Computed values

[PBEsol ΔSCF on r2SCAN+rVV10 geometries] Si0.5Ge0.5(100), with OH on each dimer's Si and H on its Ge, on alternate sides of the row, F atom (bonded to Si of the surface) of reacted XeF2 (split into Xe (with no bond to the surface), F (on Ge) and F (on Si)), coverage 0.82 per nm² (remark: its lab check passed, but had no case like this; one random arrangement of the alloy; other products may be lower): F 1s BE (vs. E_vac of the adsorbate-free surface, one-point calibration to experiment) = 690.18 eV
[r2SCAN ΔSCF on r2SCAN+rVV10 geometries] fluorinated (001) surface of monoclinic HfO2 with a bridging F coverage of 7.6 nm⁻², F atom (bonded to C, and to Hf of the surface) of intact adsorbed CF4, areal coverage of 0.95 per square nanometer (remark: its lab check passed, but had no case like this; one of several forms of this termination; the surface is metastable, as it has a lower form): F 1s BE (vs. E_vac of the adsorbate-free surface, one-point calibration to experiment) = 694.87 eV
[r2SCAN ΔSCF on r2SCAN+rVV10 geometries] fluorinated ZnO(10-10) (wurtzite) with F at 11.9 per nm², F atom (bonded to Mo, and to 2 Zn of the surface) of intact adsorbed MoF6, areal coverage of 0.75 per square nanometer (remark: its lab check passed, but had no case like this; the surface is metastable, as it has a lower form; partly dissociated, with a bond stretched by over 18%; at best metastable, as a reacted form is lower; a bond of the surface opens): F 1s BE (vs. E_vac of the adsorbate-free surface, one-point calibration to experiment) = 692.24 eV
[r2SCAN ΔSCF on r2SCAN+rVV10 geometries] dimerized Si(100) (2×1) fully covered by OH/H pairs, one per dimer, with the OH groups in line along one side of the row, F atom (in F2Si; bonded to Si; one of 2 alike) of reacted SiF2 (turned into F2HOSi (with OH from the slab, on Si)), areal coverage of 0.85 per square nanometer (remark: its lab check passed, but had no case like this; the surface is metastable, as it has a lower form; other products may be lower): F 1s BE (vs. E_vac of the adsorbate-free surface, one-point calibration to experiment) = 690.75 eV
[PBEsol ΔSCF on r2SCAN+rVV10 geometries] α-quartz SiO2(10-10) with 7.6 vicinal ≡Si-OH per nm², F atom (in F5W; bonded to W; accepting an H bond from O; one of 5 alike) of the adsorbed product of the step O-H* + WF6 → O-WF5* + HF, areal coverage of 0.76 per square nanometer (remark: its lab check passed, but had no case like this; the product may have lower forms): F 1s BE (vs. E_vac of the adsorbate-free surface, one-point calibration to experiment) = 692.04 eV
[PBEsol ΔSCF on r2SCAN+rVV10 geometries] clean TiN(100) slab, F atom (bonded to C, and to Ti of the surface) of intact adsorbed CF3, areal coverage of 0.86 per square nanometer (remark: its lab check passed, but had no case like this): binding energy of the F 1s photoemission line (zero at the Fermi level, calibrated using one measured line) = 686.24 eV